Computed values

According to rev-vdW-DF2, CH3CHNHCH3 adsorbed on the Ru(10-15) surface has a nearest-neighbour C_ads–Ru_surf distance of 2.12 Å, a nearest-neighbour N_ads–Ru_surf distance of 2.15 Å, a carbon–carbon bond length in the adsorbate of 1.52 Å and an intra-adsorbate C–N bond length of 1.48 Å.